When Pt migration by the vacancy mechanism in RuAl in Pm-3m (on Al's site, paired with a vacancy of Al) is calculated with PBEsol on r2SCAN geometries (remark: the same calculation in r2SCAN missed its lab check; a lower, disordered structure isn't counted; a structure wasn't relaxed in its final electronic state; an upper bound; the vacancy wasn't relaxed in its final electronic state), the extrinsic diffusion activation energy (fixed vacancy concentration) is 3.08 eV.

When vacancy-mediated titanium diffusion in hexagonal tantalum nitride in P6̄m2 (substitutional on the Ta site, paired with V_Ta) is calculated with optB86b-vdW on r2SCAN geometries (remark: the same calculation in r2SCAN missed its lab check; a lower path may be missing), the extrinsic diffusion activation energy (fixed vacancy concentration) is 3.51 eV.